Computed values

When ZrCl4 adsorbed at the bare (100) facet of TaC (coverage 0.78 × 10¹⁴ cm⁻², molecular state) is calculated with r2SCAN+rVV10, the shortest bond from adsorbate Cl to surface Ta is 2.62 Å, the shortest bond from adsorbate Zr to surface C is 2.11 Å and the largest change in Zr-Cl bond length on adsorption is 0.177 Å.